Simulation summary

Calculations on the (001) surface plane of tetragonal Pt-Cu compound PtCu<sub>8</sub> (I4/mmm) (3.6 Å thick film) with GGA-PBEsol yield a work function φ of 4.93 eV. Calculations on a neutral Ti-on-Nb antisite in TiNbGaC (P63mc) (32-atom cell) with HSE06 hybrid DFT yield a DOS near E<sub>F</sub> (about ±0.4 eV) of 0.255 states/eV per atom. Calculations on the (010) surface plane of monoclinic Sr<sub>2</sub>ZnPBi (P2<sub>1</sub>/m) (4.5 Å thick film) with N12 yield a VBM depth below vacuum of 3.74 eV. With GGA-PBEsol, we obtain for the (101) surface plane of tetragonal FePdOTe (P4/nmm) (3.5 Å thick film) (remark: doubtful: the cells may differ in a second way, such as a distortion that only some of them made, so their differences needn't come from the stated change) a net spin moment of 0.86 Bohr magnetons per atom.